{"formula": "rock-salt CsCl (1 1 0) surface", "sg": "Fm-3m, No. 225", "case": "d_slab = 12.2 Å", "xc": "GGA-PBEsol", "electron affinity [eV]": 1.25}
{"formula": "ordered Hf0.25Zr0.75O2", "sg": "I-42m, No. 121", "case": "Ta_{Zr} (site 1 of 2), 1-in-12 replacement", "xc": "GGA-PBE", "remark": "doubtful: the moment doesn't fit the electron count, so bands are partly filled on this k-mesh", "total spin magnetic moment of the cell [μ_B]": 0.828, "max. atomic spin moment m_s [μ_B]": 0.590}